Calculated properties

RPBE ΔSCF on r2SCAN+rVV10 geometries gives a surface Ni atom (bonded to 6 Al and 3 Ni, and to C of the adsorbate; 0.1 Å below the adsorbate-free surface's top heavy atom; one of 2 alike) beside reacted CF (split into C (on Al and Ni) and F (on Al)) on bare NiAl(110) (coverage 1.08 per nm²) (remark: its lab check passed, but had no case like this; other products may be lower) a binding energy of the Ni 2p3/2 photoemission line (zero at the Fermi level, calibrated using one measured line) of 853.05 eV and a Ni 2p3/2 binding energy shift relative to the substrate peak of 0.17 eV. ωB97M-V//ωB97X-D3(BJ) predicts that the gas-phase electron-impact dissociative ionization TaF$_2$ + e⁻ → F⁺ + TaF + 2e⁻ (remark: not checked against measurements; a ground state's spin is unsure) has a 0 K thermochemical threshold energy of 23.81 eV.